GaN, substitutional Al impurity at the Ga site paired with a Ga vacancy (Al$_{\mathrm{Ga}}$–V$_{\mathrm{Ga}}$), spin magnetic moments of 3 and 2 μB in charge states 0 and -1, respectively
functional: HSE06
remark: the spin is unsure
transition level above valence band (0/-1): 1.40 eV
transition level below conduction band (0/-1): 1.82 eV

ZnTe, substitutional B impurity at the Te site (B$_{\mathrm{Te}}$)
functional: r2SCAN+rVV10 with HSE06 band edges
remark: spin-orbit coupling matters here, and is left out
transition level above valence band (0/-1): 0.60 eV
transition level below conduction band (0/-1): 1.73 eV

monoclinic ZrO$_2$ in P2$_1$/c, substitutional Sr impurity at the Zr site paired with a substitutional Ta impurity at the Zr site (Sr$_{\mathrm{Zr}}$–Ta$_{\mathrm{Zr}}$), ground-state structure at each charge state q
functional: r2SCAN
remark: one charge would lose its carrier to a band; not checked against measurements
transition level above valence band (-1/-2): 4.18 eV
pressure coefficient of the transition level's height above the valence band (-1/-2): 16 meV/GPa
pressure coefficient of the transition level's depth below the conduction band (-1/-2): -16 meV/GPa

rutile MgF$_2$, substitutional Mn impurity at the Mg site (Mn$_{\mathrm{Mg}}$)
functional: r2SCAN with HSE06 band edges
remark: less sure for a partly filled d or f shell; an unsure finite-size correction; the host's gap may be too narrow; this method missed its lab check
transition level above valence band (+2/+1): 1.71 eV
transition level below conduction band (+2/+1): 7.76 eV

cubic C in Fd$\bar{3}$m, substitutional As paired with interstitial C (As$_{\mathrm{C}}$–C$_{\mathrm{i}}$), ground-state structure at each charge state q
functional: r2SCAN
transition level above valence band (0/-1): 3.71 eV
pressure coefficient of the transition level's height above the valence band (0/-1): 2 meV/GPa
pressure coefficient of the transition level's depth below the conduction band (0/-1): 3 meV/GPa

Al$_2$MgO$_4$ spinel in Fd$\bar{3}$m, substitutional Ca impurity at the Mg site (Ca$_{\mathrm{Mg}}$)
functional: DD-RSH-CAM
remark: the host's gap may be too wide
transition level above valence band (+1/0): 1.50 eV
transition level below conduction band (+1/0): 7.74 eV

interstitial Ir in amorphous SiOCN containing 11% H, averaged over cells with only the lowest-energy site of each counted
functional: PBEsol on r2SCAN geometries
remark: not checked against measurements; the glass is a bond-switching model; inside a band
transition level above valence band (+2/+1): -0.27 eV

tetragonal TiSrO$_3$ in I4/mcm, substitutional Co impurity at the Ti site (Co$_{\mathrm{Ti}}$), spin state with total moment 1 μB for defect charge 0 and 2 μB for defect charge -1, metastable form of the defect at charge -1
functional: r2SCAN
remark: the spin is unsure; a lower electronic state was found; depends on the cell's size; may include a distortion of the host itself; this method missed its lab check
transition level above valence band (0/-1): 1.17 eV
transition level below conduction band (0/-1): 1.14 eV

corundum (Al$_2$O$_3$), substitutional As impurity at the O site (As$_{\mathrm{O}}$), spin state with total moment 0 μB for defect charge +3 and 1 μB for defect charge +2, metastable form of the defect at charge +2
functional: r2SCAN
remark: it has rearranged away from the named sites; one charge is never the lowest (negative U); this method missed its lab check
transition level above valence band (+3/+2): 3.56 eV
transition level below conduction band (+3/+2): 3.59 eV

In_i in amorphous HfO$_2$, averaged over cells with only the lowest-energy site of each counted
functional: HSE06 on r2SCAN geometries
remark: not checked against measurements; a learned potential made the glass
transition level above valence band (+3/+1): 3.25 eV

ferroelectric Ta$_2$Bi$_2$SrO$_9$, substitutional Pt impurity at the Ta site (Pt$_{\mathrm{Ta}}$)
functional: HSE06
remark: spin-orbit coupling matters here, and is left out; less sure for a partly filled d or f shell; the carriers may be the host's own; a charge may not be stable; the host's gap is unsure
transition level above valence band (+4/+1): 0.49 eV
transition level below conduction band (+4/+1): 3.27 eV

anatase (TiO$_2$), substitutional Mn impurity at the Ti site (Mn$_{\mathrm{Ti}}$), spin magnetic moments of 4 and 5 μB in charge states -1 and -2, respectively
functional: r2SCAN
remark: one charge would lose its carrier to a band; this method missed its lab check
transition level above valence band (-1/-2): 2.64 eV
transition level below conduction band (-1/-2): -0.12 eV